With transition-state theory on ωB97M-V//PBE0-D3(BJ), we obtain for the gas-phase reaction SiEt4 + H2S → SiEt3(SH) + C2H6 (remark: not checked against measurements; the barrier from the reactants' complex may be much higher) a log10 of the rate per molecule in s⁻¹ under 100 Pa of the co-reactant (200 °C) of -20.6, a log10 of the rate per molecule in s⁻¹ under 100 Pa of the co-reactant (300 °C) of -16.5 and a log10 of the rate per molecule in s⁻¹ under 100 Pa of the co-reactant (400 °C) of -13.6.

Calculations on the aqueous [Cu(OH)(H2O)5]²⁺ ion (octahedral, spin multiplicity 3) with ωB97M-V/SMD//B3LYP-D4 with no outer waters (remark: a ligand is largely a radical, so the oxidation state is only formal) yield a lowest Wiberg bond order from Cu to water of 0.08, a highest Wiberg bond order from Cu to water of 0.18 and a Wiberg bond order from Cu to hydroxide of 0.07.

With r2SCAN+rVV10, we obtain for 4H hexagonal PbHfO3 (stress-free, space group Cc) (remark: not checked against measurements; the 4H hexagonal cell's phonons weren't tested) a mean bond length of Pb of 2.410 Å, an effective coordination number of Pb of 3.8, a mean bond length of Hf of 2.069 Å and an effective coordination number of Hf of 5.6.

Calculations on Cl(ads) on the Si-terminated (111) face of CoSi2 (2.0 × 10¹⁴ Cl atoms/cm², lowest-energy position) with RPBE on rescaled rev-vdW-DF2 geometries (remark: the same calculation in rev-vdW-DF2 missed its lab check on pure metals; the thin clean slab is slightly more stable with its upper planes slid) yield an adsorption energy (Cl taken from gaseous HCl minus ½ H2, negative if exothermic) of -0.68 eV.